La2YRhPd2Sn3(010) (Amm2, no. 38), 19.6 Å thick | r2SCAN+SOC | density of states within about 0.2 eV of the Fermi level: 0.451 states/eV per atom
PtCuZn3(001) (C2/c, no. 15), 8.7 Å thick | r²SCAN (remark: doubtful) | density of states within about 0.2 eV of the Fermi level: 0.341 states/eV per atom
MgNi5(010) (Cmmm, no. 65), 10.7 Å thick | r²SCAN | density of states within about 0.2 eV of the Fermi level: 0.962 states/eV per atom | spin polarisation near the Fermi level: -70.51 % | largest spin moment on one atom: 0.797 μB
CrB, slab model of the (100) surface, t ≈ 9 Å, outermost Cr atoms replaced with W | HSE06 | density of states within about 0.2 eV of the Fermi level: 0.304 states/eV per atom